We ran MS1 on Pb2CdSeTe2 (11-20) in P3m1, trigonal (thickness t = 4.4 Å) (remark: doubtful: it includes the strain energy of another functional's geometry) and found that its surface energy is 0.13 J/m2.

We ran HSE06 hybrid DFT on Ga2Al2NP3 (11-20) in R3m, rhombohedral (thickness t = 7.3 Å) and found that its surface energy is 0.52 J/m2.